Compound & Symmetry & Theory & Remark & Computed bandgap energy [eV] \\
\hline
C16H16Br2O4S2 & C2/c & r²SCAN+rVV10 & - & 3.84 \\
MoPd12Au3 & P4/mmm & DFT-r2SCAN & - & 0.00 \\
RbAg$_{2}$SbSe$_{4}$ & I$\bar{4}$2m & DFT-HSE06 & - & 0.73 \\
PbAs$_{2}$Se$_{4}$ & R$\bar{3}$m & DFT-HSE06 & - & 0.85 \\
Au$_{7}$P$_{10}$I & P$\bar{3}$1m & DFT-HSE06 & - & 0.95 \\
Cs3ThF7 & Cm, No. 8 & DFT-HSE06 & - & 7.83 \\
peretaite (CaSb$_{4}$O$_{4}$(SO$_{4}$)$_{2}$(OH)$_{2}$·2H$_{2}$O) & - & DFT-HSE06 & - & 4.94 \\
Ni3OF5 & P1 & DFT-HSE06 & - & 2.91 \\
AuScS$_{2}$ & P2/c & DFT-HSE06 & - & 1.86 \\
K4CuMg3F12 & Im-3m & DFT-HSE06 & - & 4.48 \\
C$_{3}$H$_{2}$CuN$_{7}$ & P2$_{1}$/c & DFT-HSE06 & - & 3.64 \\
NaCa$_{5}$O$_{6}$ & C2/m & DFT-HSE06 & - & 0.00 \\
LiIrTeO6 & P-31c & DFT-r2SCAN & - & 0.00 \\
Ca$_{2}$Mg(BO$_{3}$)$_{2}$ & R$\bar{3}$m & DFT-r2SCAN & - & 4.75 \\
C4H9NO4S & Pc & DFT-HSE06 & - & 5.45 \\
PdUCl$_{6}$ & C2/m & DFT-HSE06 & - & 1.82 \\
Ce3UN6 & R-3 & DFT-r2SCAN & - & 1.46 \\
Y$_{2}$Cu$_{7}$Ga$_{3}$ & P2/m & DFT-r2SCAN & - & 0.00 \\
BaIrGe & P2$_{1}$3 & DFT-r2SCAN & - & 0.00 \\
NaNbOCl$_{4}$ & C2 & DFT-HSE06 & - & 3.54 \\
C$_{2}$H$_{6}$O$_{2}$S & Cmcm & DFT-HSE06 & - & 7.99 \\
C$_{5}$H$_{5}$NO$_{3}$SZn & P2$_{1}$/c & DFT-HSE06 & - & 4.06 \\
Cs3AcNp2O9 & P-3m1 & DFT-r2SCAN & - & 2.03 \\
Cs$_{2}$PdAuO$_{4}$ & Amm2 & DFT-r2SCAN & - & 0.11 \\
Mg2Ga4Ge & I4/mmm & DFT-r2SCAN & - & 0.00 \\
Ba$_{3}$In$_{2}$As$_{4}$ & Pnnm & r²SCAN+rVV10 & - & 0.43 \\
Cs$_{4}$RuO$_{5}$ & C2 & DFT-HSE06 & - & 2.54 \\
Cs$_{2}$Cu$_{3}$PdF$_{12}$ & R$\bar{3}$m & DFT-HSE06 & - & 2.99 \\
Ba$_{2}$CaCuSb$_{2}$F$_{14}$ & C2/c & DFT-HSE06 & - & 4.18 \\
C$_{32}$H$_{16}$GeI$_{2}$N$_{8}$ & P$\bar{1}$ & DFT-HSE06 & - & 1.40 \\
Rb$_{3}$CeTb$_{3}$Se$_{8}$ & R$\bar{3}$m & r²SCAN+rVV10 & 4f levels left out & 1.07 \\
NiPSe & P21/c & DFT-HSE06 & - & 0.00 \\